DFT results

We ran r2SCAN on r2SCAN+rVV10 geometries on an F atom (in a molecule with no bond to the surface; bonded to Cl) of intact adsorbed ClF3 on Si(100)-(2×1), with one OH and one H on each dimer, and every OH on the same side of the row (coverage 0.85 per nm²) (remark: the surface is metastable, as it has a lower form; at best metastable, as a reacted form is lower; less sure, as electrons probably drifted into a level that the hole pulls down; a charge-transfer final state, so the main line may lie higher) and found that its Bader charge of F (with the core hole, counting its charge) is 0.09 e and its adsorbate's gain of Bader electrons with the core hole (which overstates the charge transfer) is 0.76.

We ran r2SCAN on the fluorine–calcium complex (FO–CaGa) in monoclinic gallium oxide (charge 0, on the O site with 3 Ga at 1.84 to 1.94 Å and the Ga site with 6 O at 1.94 to 2.07 Å, atom: F with 2 Ga at 1.91 to 2.15 Å and 1 Ca at 2.25 Å, part of the defect) and found that its Bader charge of F (ground state) is -0.80 e.

When an F atom (in F6W; bonded to W; one of 2 alike) of reacted WF6 (split into F5W (on O and Zn) and F (on Zn)) on fluorinated wurtzite ZnO(10-10) with 11.9 F per nm² (adsorbate coverage of 0.75 per nm²) is calculated with r2SCAN on r2SCAN+rVV10 geometries (remark: the surface is metastable, as it has a lower form; other products may be lower), the Bader charge of F (ground state) is -0.56 e.

When an F atom (bonded to Si, and to Hf of the surface; one of 3 alike) of intact adsorbed SiF4 on amorphous HfO2 with 6.7 F atoms/nm² (adsorbate coverage of 0.84 per nm²) is calculated with r2SCAN on r2SCAN+rVV10 geometries (remark: one small patch, and a learned potential made the glass; the surface is metastable, as it has a lower form; a bond of the surface opens), the Bader charge of F (ground state) is -0.81 e, the Bader charge of F (with the core hole, counting its charge) is -0.03 e, the adsorbate's gain of Bader electrons with the core hole (which overstates the charge transfer) is 0.19 and the range of the initial-state F 1s shifts over the like atoms (highest less lowest) is 0.31 eV.

We ran r2SCAN on the fluorine–carbon complex (FO–CO) in sapphire (alumina) (charge -3, atom: F with 2 Al at 1.78 to 1.89 Å and 2 O at 2.26 to 2.28 Å, part of the defect) (remark: leaves out electrons in basins with no nucleus) and found that its Bader charge of F (ground state) is -0.97 e.

When the fluorine–calcium complex (FO–CaLa) in rhombohedral lanthanum aluminate (space group R-3c, #167) (charge 0, atom: F with 2 Al at 2.01 to 2.02 Å, 1 Ca at 2.51 Å and 3 La at 2.75 to 3.02 Å, part of the defect) is calculated with r2SCAN, the Bader charge of F (ground state) is -0.92 e.